Calculated properties

Crystal & Space group & Functional & net magnetization [Bohr magnetons per atom] \\
\hline
CaSiAs$_2$S$_6$ & Cm, monoclinic & r²SCAN & 0.00 \\
LuRhO$_3$ & Pnma, orthorhombic & r²SCAN & 0.00 \\